Calculated properties

Q: What does PBEsol give for a (110)-oriented surface of Ga2NP [#26] (d_slab = 6.1 Å)?
A: The surface energy is 0.75 J/m2.

Q: What does rev-vdW-DF2 give for the (10-10) surface of Y3Rh2PdIn3 [P-62m] (19.4 Å film) (remark: doubtful: it includes the strain energy of another functional's geometry)?
A: The surface energy is 1.43 J/m2.

Task: estimate the SevenNet-l3i5 (machine-learned potential) result for a (100)-oriented surface of intermetallic CaNi2In2 [#139] (d_slab = 6.5 Å).
Answer: surface energy 0.65 J/m2

Task: estimate the HSE06 result for the (001) surface of MgLa2 [Cmcm] (5.7 Å film) (remark: doubtful: it includes the strain energy of another functional's geometry).
Answer: surface energy 0.73 J/m2

Task: estimate the r2SCAN result for a (10-10)-oriented surface of Y3MnAl3Ge2 (yttrium manganese aluminum germanide) [#189] (d_slab = 11.9 Å) (remark: not the ground state).
Answer: surface energy 1.26 J/m2

Task: estimate the r2SCAN result for the (100) surface of CaPd2Sn [Pmmn] (11.4 Å film).
Answer: surface energy 1.01 J/m2

Q: What does HSEsol give for a (100)-oriented surface of intermetallic Pt5In [#12] (d_slab = 9.2 Å) (remark: doubtful: it includes the strain energy of another functional's geometry)?
A: The surface energy is 1.71 J/m2.

Task: estimate the LDA result for a (010)-oriented surface of CdZn2Se3 (cadmium zinc selenide) [#9] (d_slab = 12.3 Å) (remark: doubtful: it includes the strain energy of another functional's geometry).
Answer: surface energy 0.46 J/m2

Q: What does PBEsol give for the (100) surface of Pd4Au5 [I4/mmm] (8.5 Å film)?
A: The surface energy is 1.75 J/m2.

Task: estimate the LDA result for a (010)-oriented surface of ScIn2GaN4 (scandium indium gallium nitride) [#8] (d_slab = 8.0 Å) (remark: doubtful: it includes the strain energy of another functional's geometry).
Answer: surface energy 2.15 J/m2

Q: What does r2SCAN give for a (11-20)-oriented surface of CsLuTe2 (cesium lutetium telluride) [#194] (d_slab = 6.6 Å)?
A: The surface energy is 0.44 J/m2.

Task: estimate the r2SCAN result for a (001)-oriented surface of Sr2SiF8 [#12] (d_slab = 8.7 Å).
Answer: surface energy 0.59 J/m2

Q: What does r2SCAN give for a (100)-oriented surface of intermetallic ScMn2Al5 [#139] (d_slab = 9.8 Å)?
A: The surface energy is 1.63 J/m2.

Q: What does r²SCAN+rVV10 give for the (10-10) surface of Rb2CdSnCl6 [R-3] (6.6 Å film)?
A: The surface energy is 0.25 J/m2.

Task: estimate the WC result for a (100)-oriented surface of MgZn2Te3 (magnesium zinc telluride) [#119] (d_slab = 6.5 Å) (remark: doubtful: it includes the strain energy of another functional's geometry).
Answer: surface energy 0.35 J/m2

Q: What does PET-OMat-S (machine-learned potential) give for a (010)-oriented surface of intermetallic CoPt2Cu4 [#71] (d_slab = 7.2 Å)?
A: The surface energy is 1.72 J/m2.

Q: What does TM give for a (001)-oriented surface of intermetallic Ru5AuGa6 [#71] (d_slab = 6.4 Å) (remark: doubtful: it includes the strain energy of another functional's geometry)?
A: The surface energy is 2.24 J/m2.

Q: What does HSE06 give for a (001)-oriented surface of Ag2ZnF5 (silver zinc fluoride) [#63] (d_slab = 5.3 Å) (remark: doubtful: it includes the strain energy of another functional's geometry)?
A: The surface energy is 0.25 J/m2.

Task: estimate the LDA result for the (110) surface of Ba3O [Cmme] (12.0 Å film) (remark: doubtful: it includes the strain energy of another functional's geometry).
Answer: surface energy 0.35 J/m2

Q: What does BEEF-vdW give for a (100)-oriented surface of intermetallic FePd6Zn5 [#12] (d_slab = 6.5 Å) (remark: doubtful: it includes the strain energy of another functional's geometry)?
A: The surface energy is 1.10 J/m2.

Q: What does PBEsol give for a (110)-oriented surface of Pd4Te (palladium telluride) [#114] (d_slab = 15.2 Å)?
A: The surface energy is 0.80 J/m2.

Task: estimate the PET-OMat-S (machine-learned potential) result for a (100)-oriented surface of intermetallic Pt2PdNi6 [#136] (d_slab = 15.3 Å).
Answer: surface energy 2.26 J/m2

Task: estimate the r²SCAN+SOC result for a (001)-oriented surface of intermetallic Mg4CuGa [#15] (d_slab = 4.8 Å) (remark: doubtful: it includes the strain energy of another functional's geometry).
Answer: surface energy 0.91 J/m2

Q: What does PET-OMat-S (machine-learned potential) give for the (0001) surface of Sc4Ir3 [R-3m] (21.9 Å film)?
A: The surface energy is 0.97 J/m2.

Task: estimate the r2SCAN result for a (10-10)-oriented surface of intermetallic LaAg3Zn2 [#194] (d_slab = 7.9 Å) (remark: doubtful: the cells may differ in a second way, such as a distortion that only some of them made, so their differences needn't come from the stated change).
Answer: surface energy 1.05 J/m2

Task: estimate the r²SCAN+SOC result for a (110)-oriented surface of Sc5Sb4S [#139] (d_slab = 8.6 Å) (remark: doubtful: it includes the strain energy of another functional's geometry).
Answer: surface energy 0.52 J/m2

Q: What does HSE06 give for a (100)-oriented surface of Zr2Sb (zirconium antimonide) [#139] (d_slab = 10.2 Å) (remark: doubtful: it includes the strain energy of another functional's geometry)?
A: The surface energy is 1.64 J/m2.

Q: What does sX-LDA give for a (001)-oriented surface of ZrB12 (zirconium dodecaboride) [#225] (d_slab = 11.0 Å) (remark: doubtful: it includes the strain energy of another functional's geometry)?
A: The surface energy is 4.26 J/m2.

Task: estimate the LDA result for a (100)-oriented surface of ordered Mg0.5Cd0.5S [#33] (d_slab = 10.6 Å) (remark: doubtful: it includes the strain energy of another functional's geometry).
Answer: surface energy 0.56 J/m2

Task: estimate the HSE06 result for the (100) surface of SrGeOSe2 [P212121] (4.6 Å film).
Answer: surface energy 0.32 J/m2

Task: estimate the PBEsol result for a (10-10)-oriented surface of intermetallic Mg2MnNi3 [#194] (d_slab = 12.7 Å).
Answer: surface energy 1.73 J/m2

Task: estimate the r2SCAN result for a (11-20)-oriented surface of intermetallic BaCu2In [#166] (d_slab = 9.0 Å).
Answer: surface energy 0.80 J/m2